Calculated properties

When the point defect Ag_Si in 3C-SiC in F-43m (3C polytype, charge -2, spin 1/2, about C3v symmetry, nucleus: C with 4 Si at 1.87 to 1.91 Å, 2.9 Å from the atom with the most spin, mean of 3 alike) is calculated with PBEsol on HSE06 geometries (remark: a mean over unlike nuclei or directions), the ¹³C Fermi contact term a is 12.3 MHz, the axial component b of the carbon-13 hyperfine tensor (A∥ = a + 2b) is 3.55 MHz and the site spin magnetisation (Voronoi-cell integration) is 0.033 electrons.